Calculated properties

HSE06-D3(BJ)//r2SCAN+rVV10 with a ωB97M-V cluster correction gives the etch step (*Si)GeH2Cl + HCl(g) → *SiH + GeH2Cl2(g) (HCl breaking the last Ge-Si back bond) on Si(111):H (1 H per top Si) (1.15 nm² surface cell) (remark: r2SCAN+rVV10 missed its lab check on barriers) an activation barrier (from the adsorbed state) of 2.05 eV, a transition-state energy (relative to the separated reactants) of 1.80 eV and a reverse barrier (from the adsorbed products) of 2.18 eV.

transition-state theory on optB88-vdW//r2SCAN+rVV10 predicts that butanal adsorbed on amorphous HfO2 with 6.7 OH per nm² (1.19 nm² cell) (remark: not checked against measurements; one patch of a glass that a learned potential made) has a Arrhenius activation energy of molecular desorption (250 °C) of 1.12 eV, a log10 of the rate constant of molecular desorption in s⁻¹ (150 °C) of 4.4, a log10 of the rate constant of molecular desorption in s⁻¹ (250 °C) of 7.0, a log10 of the rate constant of molecular desorption in s⁻¹ (350 °C) of 8.7 and a log10 of the rate constant of molecular desorption in s⁻¹ (450 °C) of 9.9.

PBE0-D3(BJ)//ωB97X-D3(BJ) predicts that the gas-phase ion-pair formation e⁻ + ScCl3(SMe2) → ScCl3⁻ + Me2S⁺ + e⁻ (remark: not checked against measurements) has a thermochemical threshold energy at 0 K of 7.96 eV.

DFT (PBEsol) predicts that the exchange of a solute Hf atom with a neighboring Rh vacancy in Rh [Fm-3m, No. 225] (jump distance 2.69 Å, fractional displacement (0, 0.5, 0.5)) (remark: not checked against measurements) has an energy barrier of 1.05 eV.